Computed values

According to DFT (r2SCAN), Ta2Co3P (space group P63/mmc) has a DOS at the Fermi level of 0.71 per eV per atom. At the DFT (r2SCAN) level, Y2Sc3S7 (space group C2/m) shows a DOS at the Fermi level of 0.12 per eV per atom. At the DFT (r2SCAN) level, ZnCu3Sc4 (space group No. 47) shows a DOS at the Fermi level of 0.66 per eV per atom. According to DFT (r2SCAN), Sc2Ni3Si5 (space group Ibam) has a DOS at the Fermi level of 0.27 per eV per atom. At the DFT (r2SCAN) level, Ga5Pt4Y2 (space group No. 69) shows a DOS at the Fermi level of 0.25 per eV per atom. According to DFT (r2SCAN), Nb5Ge (space group No. 65) has a DOS at the Fermi level of 0.70 per eV per atom. According to DFT (r2SCAN), IrRhBaAs2 (space group No. 119) has a DOS at the Fermi level of 0.53 per eV per atom. According to DFT (r2SCAN), MoNi2Ir (space group Pnma) has a DOS at the Fermi level of 0.69 per eV per atom. At the DFT (r2SCAN) level, Ga2Pd2ScCa (space group No. 164) shows a DOS at the Fermi level of 0.60 per eV per atom. According to DFT (r2SCAN), Ru3Ir5 (space group Cmmm) has a DOS at the Fermi level of 0.95 per eV per atom. At the DFT (r2SCAN) level, Al4GaAu3Ba2 (space group No. 115) shows a DOS at the Fermi level of 0.53 per eV per atom. At the DFT (r2SCAN) level, SrMgPd2Si2 (space group P-3m1) shows a DOS at the Fermi level of 0.39 per eV per atom.